Computed values

Compound & Symmetry & Theory & Result \\
\hline
tetragonal RbAuSe$_2$ & P4/mbm, No. 127 & r²SCAN+rVV10 shifted to the HSE06 gap & index of refraction at 589 nm for light polarized perpendicular to the c-axis 2.79; index of refraction along c at a wavelength of 589 nm 4.21 \\
orthorhombic Zr$_{11}$VO$_{24}$ & Pmm2, No. 25 & r²SCAN+U shifted to the HSE06 gap & RI at 589 nm (along a) 2.21; refractive index n along [010] at λ = 589 nm 2.21; index of refraction along c at a wavelength of 589 nm 2.10 \\
CuAuAl2O4 & P-6m2 & r²SCAN shifted to the HSE06 gap & index of refraction at 589 nm for light polarized perpendicular to the c-axis 2.97; index of refraction along c at a wavelength of 589 nm 2.26 \\
stannite-type CuZn$_2$InSe$_4$ & - & r²SCAN shifted to the HSE06 gap & index of refraction at 589 nm for light polarized perpendicular to the c-axis 2.91; index of refraction along c at a wavelength of 589 nm 2.87 \\
2H-AgCoO2 & P63/mmc & r²SCAN+U shifted to the HSE06 gap & index of refraction at 589 nm for light polarized perpendicular to the c-axis 2.91; index of refraction along c at a wavelength of 589 nm 2.77 \\
monoclinic PdAuTeO$_6$ & C2/c, No. 15 & r²SCAN shifted to the HSE06 gap & n at 589 nm along the indicatrix axis 40° from the crystallographic c axis 0.53; refractive index at 589 nm in a direction 45° from the a axis 2.44; refractive index n along [010] at λ = 589 nm 2.82 \\
Ca2ScGaTe5 & Cmc21 & r²SCAN+rVV10 shifted to the HSE06 gap & RI at 589 nm (along a) 3.40; refractive index n along [010] at λ = 589 nm 3.35; index of refraction along c at a wavelength of 589 nm 3.49 \\
monoclinic BaB$_2$O$_3$(OH)$_2$ & P2/c, No. 13 & r²SCAN shifted to the HSE06 gap & refractive index n along [010] at λ = 589 nm 1.67; refractive index (589 nm, nearly ⊥ bc plane) 1.67; n at 589 nm along the indicatrix axis 9° from the crystallographic c axis 1.69 \\
rhombohedral Li$_3$PaNp$_3$S$_8$ & R-3m, No. 166 & r²SCAN shifted to the HSE06 gap & index of refraction at 589 nm for light polarized perpendicular to the c-axis 3.45; index of refraction along c at a wavelength of 589 nm 2.16 \\
InHfRuO6 & P42nm & r²SCAN shifted to the HSE06 gap & index of refraction at 589 nm for light polarized perpendicular to the c-axis 2.60; index of refraction along c at a wavelength of 589 nm 2.61 \\
monoclinic C$_6$H$_{10}$O$_6$ & C2, No. 5 & r²SCAN+rVV10 shifted to the HSE06 gap & index of refraction along c at a wavelength of 589 nm 1.55; refractive index n along [010] at λ = 589 nm 1.56; index of refraction for 589 nm light polarized perpendicular to the bc-plane 1.58 \\
Zn3Ga2(SeO3)6 & P21/c & r²SCAN shifted to the HSE06 gap & n at 589 nm along the indicatrix axis 38° from the crystallographic c axis 1.85; refractive index n along [010] at λ = 589 nm 1.90; refractive index at 589 nm in a direction 32° from the a axis 1.94 \\
monoclinic Cs$_2$Sc$_2$PaSe$_6$ & C2/m, No. 12 & r²SCAN+rVV10 shifted to the HSE06 gap & refractive index at 589 nm for light polarized nearly perpendicular to the ab plane 2.22; refractive index at 589 nm in a direction 7° from the a axis 2.42; refractive index n along [010] at λ = 589 nm 2.44 \\
triclinic Sm$_2$Zn(SO$_4$)$_2$(TeO$_3$)$_2$ & P-1, No. 2 & r²SCAN shifted to the HSE06 gap & n at 589 nm along the indicatrix axis 31° from the crystallographic c axis 1.78; refractive index at 589 nm in a direction 55° from the b axis 1.84; refractive index at 589 nm in a direction 22° from the a axis 1.87 \\
triclinic C$_{16}$H$_{16}$FN$_3$O$_4$ & P-1, No. 2 & r²SCAN+rVV10 shifted to the HSE06 gap & refractive index at 589 nm in a direction 36° from the a axis 1.66; n at 589 nm along the indicatrix axis 29° from the crystallographic c axis 1.81; refractive index at 589 nm in a direction 52° from the b axis 2.14 \\
trigonal BiNiPuO$_6$ & P-31c, No. 163 & r²SCAN+U shifted to the HSE06 gap & index of refraction at 589 nm for light polarized perpendicular to the c-axis 3.25; index of refraction along c at a wavelength of 589 nm 3.45 \\